crystal; case; method; remark; result
unsaturated bond on a Si atom bonded to three O atoms, close to the interface of SiO2 on Si0.75Ge0.25(001) strained to match Si; 3.6 Å into the amorphous SiO2 from interface 2, total charge 0, reaction: Si-H + H2S → Si-SH + H2; r2SCAN; "one path at one site in one model; not checked against measurements"; "initial-state energy EIS referenced to the isolated neutral passivated dangling bond and H2S(g) 0.08 eV; TS energy vs. isolated neutral passivated site + H2S(g) 1.78 eV"
silicon dangling bond backed by one germanium, one oxygen and one silicon atom near the interface of HfO2/SiO2 on Si0.75Ge0.25(001) strained to the silicon lattice; 0.6 Å into the Si0.75Ge0.25 from interface 1, the upper (001) face of Si0.75Ge0.25 against SiO2, total charge 0, reaction: Si-H + H2S → Si-SH + H2; r2SCAN+rVV10; "one path at one site in one model; an end point may not be fully relaxed; the reactants have a lower arrangement; not checked against measurements"; initial-state energy EIS referenced to the isolated neutral passivated dangling bond and H2S(g) -1.33 eV